DFT results

## amorphous HfO2 between W(110) electrodes with 6.2 more O per nm², model's 4 W atoms bonded to 13 W in the electrode in a stack
PBEsol on r2SCAN geometries results
remark: atoms' shifts narrowly missed their lab check; one small model of the interface; the stack has a lower, rebuilt form
mean initial-state W 4f BE shift vs. the mean BE inside the electrode: -0.08 eV
minimum W 4f initial-state CLS with respect to the average line position in the electrode interior: -0.11 eV
highest W 4f binding energy shift in the initial-state approximation, relative to the average binding energy in the electrode interior: -0.03 eV

## amorphous Al2O3 sandwiched between W(110) electrodes with 6.2 additional O atoms/nm², model's 6 W atoms bonded to six W and two O in the electrode in a stack
PBEsol on r2SCAN geometries results
remark: atoms' shifts narrowly missed their lab check; one small model of the interface; the stack has a lower, rebuilt form
mean initial-state W 4f BE shift vs. the mean BE inside the electrode: 0.35 eV
minimum W 4f initial-state CLS with respect to the average line position in the electrode interior: 0.30 eV
highest W 4f binding energy shift in the initial-state approximation, relative to the average binding energy in the electrode interior: 0.42 eV